Computed values

Within DFT-PBEsol, Sc12MnCoTe4 [P-62m] (+2.25% biaxial strain in the (0001) plane) is found to have a perpendicular strain ε⊥ along the (0001) normal of -1.663 %.
CdZn3O4 [R3m] (-1.5% biaxial strain in the (0001) plane) was studied in DFT-PBEsol, where its perpendicular strain ε⊥ along the (0001) normal equals 1.289 %.
Ag2CuIn [P3m1, no. 156] (-0.75% biaxial strain in the (0001) plane) was studied in DFT-PBEsol, where its perpendicular strain ε⊥ along the (0001) normal equals 0.796 %.
Within DFT-PBEsol, In5Ga2PAs6 [R3m, no. 160] (-0.75% biaxial strain in the (0001) plane) is found to have a perpendicular strain ε⊥ along the (0001) normal of 0.448 %.
Within DFT-r2SCAN, In2Ga2AlP5 [R3m, no. 160] (-1.2% biaxial strain in the (0001) plane) is found to have a perpendicular strain ε⊥ along the (0001) normal of 0.610 %.
Within DFT-PBEsol, Ta6NbC7 [R-3m, no. 166] (-1% biaxial strain in the (0001) plane) is found to have a perpendicular strain ε⊥ along the (0001) normal of 0.729 %.
BaHfN2 [R3m] (-1.2% biaxial strain in the (0001) plane) was studied in DFT-PBEsol, where its perpendicular strain ε⊥ along the (0001) normal equals 0.624 %.
Within PBE+D3(BJ), VSSe [P-6m2, no. 187] (-1% biaxial strain in the (0001) plane) is found to have a perpendicular strain ε⊥ along the (0001) normal of 0.505 %.
Within DFT-r2SCAN, MgCd3Cu2O6 [P3m1, no. 156] (+0.8% biaxial strain in the (0001) plane) is found to have a perpendicular strain ε⊥ along the (0001) normal of -0.917 %.
Within DFT-PBEsol, InNbC2 [P63mc] (-1.5% biaxial strain in the (0001) plane) is found to have a perpendicular strain ε⊥ along the (0001) normal of 1.562 %.
VMoN2 [P-6m2, no. 187] (+2% biaxial strain in the (0001) plane) was studied in DFT-PBEsol, where its perpendicular strain ε⊥ along the (0001) normal equals -0.997 %.
HfSnS2Se2 [P3m1, no. 156] (-1% biaxial strain in the (0001) plane) was studied in rev-vdW-DF2, where its perpendicular strain ε⊥ along the (0001) normal equals 0.622 %.
Within DFT-PBEsol, ilmenite CoMnO3 (+1.6% biaxial strain in the (0001) plane) (remark: not the ground state) is found to have a perpendicular strain ε⊥ along the (0001) normal of -1.608 %.
Ge3Bi2Te6 [R3m] (+0.8% biaxial strain in the (0001) plane) was studied in rev-vdW-DF2, where its perpendicular strain ε⊥ along the (0001) normal equals -0.790 %.
Within DFT-r2SCAN, HgZnSe2 [P3m1, no. 156] (+0.8% biaxial strain in the (0001) plane) is found to have a perpendicular strain ε⊥ along the (0001) normal of -0.606 %.
ZrMoN2 [P-6m2] (-0.5% biaxial strain in the (0001) plane) was studied in DFT-PBEsol, where its perpendicular strain ε⊥ along the (0001) normal equals 0.222 %.
Within DFT-PBE, Zn2SSe [P3m1, no. 156] (-3% biaxial strain in the (0001) plane) is found to have a perpendicular strain ε⊥ along the (0001) normal of 1.748 %.
Within DFT-PBEsol, TiCo6Ge6 [P6/mmm] (-1.5% biaxial strain in the (0001) plane) is found to have a perpendicular strain ε⊥ along the (0001) normal of 0.852 %.
Within DFT-PBEsol, Ce2SnPbO6 [R3, no. 146] (+2% biaxial strain in the (0001) plane) is found to have a perpendicular strain ε⊥ along the (0001) normal of -1.490 %.
Within DFT-PBE, NiAgAl2 [R3m, no. 160] (+1.5% biaxial strain in the (0001) plane) is found to have a perpendicular strain ε⊥ along the (0001) normal of -1.041 %.
Within PBE+D3(BJ), W2Mo2SSe7 [P3m1, no. 156] (-2.4% biaxial strain in the (0001) plane) is found to have a perpendicular strain ε⊥ along the (0001) normal of 0.956 %.
LiYPCl [R3m] (+2.25% biaxial strain in the (0001) plane) was studied in PBE+D3(BJ), where its perpendicular strain ε⊥ along the (0001) normal equals -1.506 %.
Within DFT-PBEsol, wurtzite CdTe [P63mc, no. 186] (-0.8% biaxial strain in the (0001) plane) is found to have a perpendicular strain ε⊥ along the (0001) normal of 0.629 %.
HfZr3CN3 [R3m] (+1.2% biaxial strain in the (0001) plane) was studied in DFT-PBE, where its perpendicular strain ε⊥ along the (0001) normal equals -0.843 %.